Calculated properties

compound  symmetry  theory  result
CeCoSi  No. 129  DFT (PBEsol)  volume 17.4 Å³ per atom
GaN$_2$Sc  No. 123  hybrid DFT (HSE06)  computed band gap 0.67 eV